(30-32) twin boundary of MoP with the WC structure; r²SCAN; shortest molybdenum-molybdenum distance 2.82 Å; shortest Mo–P interatomic distance 2.41 Å; shortest phosphorus-phosphorus distance 2.59 Å
Σ33 (118)[1-10] symmetric tilt grain boundary in bcc Mo; r²SCAN; shortest molybdenum-molybdenum distance 2.43 Å
(111) symmetric tilt boundary with tilt axis [1-10] in C11b MoSi2; r²SCAN; shortest molybdenum-molybdenum distance 3.14 Å; shortest Mo–Si interatomic distance 2.42 Å; shortest silicon-silicon distance 2.37 Å